First-principles data

formula, symmetry, system, functional, remark, result
(111) cubic Ca6Mg2O surface, Fm-3m, t_film = 17.5 Å, HSE06, -, density of states within about 0.2 eV of the Fermi energy 0.661 states/eV per atom
monoclinic Ag2In2STe2Se, C2, -, HSE06, -, θD from elastic constants 175.4 K
trigonal NiRh2Al3, P-3m1, "neutral Ni-on-Rh antisite defect, 36-site supercell, all Δμ = 0 relative to the elemental phases", SevenNet-0 (machine-learned potential), -, E_f 1.0 eV
tetragonal NaTlO2, I4_1/amd, "Mg on the Na site, substituted fraction x = 1/8", HSE06, -, computed widest DOS gap near the Fermi level EF 1.021 eV; computed E_LUMO − E_HOMO 0.000 eV
(001) tetragonal Pt2Ni surface, I4/mmm, t_film = 11.0 Å, HSE06, -, total magnetic moment per atom 0.6 μB per atom
tetragonal Ca4AgAu3Pb8, I-42m, -, HSE06, -, computed VBM–CBM gap 0.0 eV
LiYbPb, P-6m2, "(11-20) surface, 4.8 Å film", r²SCAN, doubtful, density of states within about 0.2 eV of the Fermi energy 3.869 states/eV per atom
tetragonal Sr2AsBr, I4_1/amd, -, LDA (VWN), -, computed VBM–CBM gap 1.1 eV
(10-10) trigonal Cs2BiF6 surface, P-3m1, t_film = 11.2 Å, HSE06, -, workfunction 5.3 eV
(100) tetragonal Cs2AuH5 surface, I4mm, t_film = 6.2 Å, TASK, -, E_vac − E_VBM 3.0 eV
(11-20) rhombohedral PbSnTe2 surface, R-3m, t_film = 6.7 Å, PET-OMat-S (machine-learned potential), -, surface energy 0.4 J m-2
tetragonal Zr4PdAu, P4/mmm, -, PET-MAD-S 1.6 (machine-learned potential), -, G_VRH 32.73 GPa; VRH Young's modulus 88.79 GPa; elastic modulus C11 146.5 GPa; elastic modulus C12 89.38 GPa; elastic modulus C13 95.45 GPa; elastic modulus C33 101.2 GPa
Eu3GaO6, Cmc21, -, PBEsol, -, computed E_LUMO − E_HOMO 0.000 eV
(110) tetragonal La2InGa surface, P4/mmm, t_film = 8.0 Å, optB88-vdW, -, computed VBM–CBM gap 0.0 eV
hexagonal Ti5Ge3O, P6_3/mcm, "neutral Ge vacancy, supercell of 36 atoms", MGGAC, "doubtful: the average over energy may be far from the value at the Fermi level itself, and can even change the other way", density of states within about 0.4 eV of the Fermi energy 0.599 states/eV per atom
Ag2ZnSnO4, Pc, -, r²SCAN, -, atomic volume 15 Å3/atom